Simulation summary

Crystal  Space group  Method  Remark  Formation energy [eV/atom]
monoclinic BiMg2Na3O6  C2/m  GGA-PBEsol  -  -1.88
CaEu3Sn8  P-3m1  GGA-PBEsol  -  -0.54
orthorhombic InAuHf  Cmcm  optB86b-vdW  doubtful: it includes the strain energy of another functional's geometry  -0.35
MgMoIr2  P4/mmm  GGA-PBEsol  -  -0.32
tetragonal In2AuAsTe2  I-4m2  LDA+SOC  -  -0.16
monoclinic Zn2CdSe2S  Cc  HSE06 hybrid DFT  -  -0.85
rhombohedral PbRb4P2  R-3m  BEEF-vdW  -  -0.11
orthorhombic PbBePAs  I2_12_12_1  r2SCAN meta-GGA  -  -0.10
orthorhombic SnZn2Zr2  Cmmm  r2SCAN meta-GGA  -  -0.44
triclinic ZnBeSi2Sb3P  P1  HSE06 hybrid DFT  doubtful: it includes the strain energy of another functional's geometry  -0.07
orthorhombic Mg2Eu2SiGe  Pmc2_1  GGA-PBEsol  -  -0.57
tetragonal Ti3HfC2N2  P4/mmm  GGA-PBEsol  -  -1.41
hexagonal Sn2Al3ZnCa3  P-62m  r2SCAN meta-GGA  -  -0.46
In3AlAsSb3  P3m1  PET-OMAD-S (machine-learned potential)  -  -0.10
Al5P2AsBi2  I-4m2  revTPSS  -  -0.18
tetragonal Ni2PdRuSi8  P4/mmm  GGA-PBEsol  -  -0.42
Ca2NiAuN  P4/mmm  DFT-LDA  -  -0.87
monoclinic BiLaCa2O6  C2/m  r2SCAN meta-GGA  -  -2.55
rhombohedral LuH2Cl  R-3m  HSE06+D3(BJ)  -  -1.38
orthorhombic CdCs2Br  Cmcm  GGA-PBEsol  -  -0.92
orthorhombic RuTi2  Cmcm  PET-OMAD-S (machine-learned potential)  -  -0.52
monoclinic GaPtF6  C2/m  DFT-LDA  doubtful: it includes the strain energy of another functional's geometry  -1.94
monoclinic Sn2Cd2AsP3  C2  WC  -  -0.10
tetragonal PdFe  I4_1/amd  HSE06 hybrid DFT  -  -0.26
CdHg3Se4  I-42m  r2SCAN meta-GGA  -  -0.38
cubic AlZnLiSc  F-43m  PBEsol+SOC  -  -0.31
HfSiC2  Pmn21  GGA-PBEsol  -  -0.25
rhombohedral AlSc2Ga2N5  R3m  GGA-PBEsol  -  -1.12
tetragonal Ag3YMg2  P4/mmm  DFT-LDA  -  -0.28
Sc2PdGa3  P3m1  GGA-PBEsol  -  -0.74
trigonal Nb2HfSe6  P-31m  r2SCAN+D3(BJ)  -  -1.11
BaAuPb3  I4mm  HSE06 hybrid DFT  -  -0.43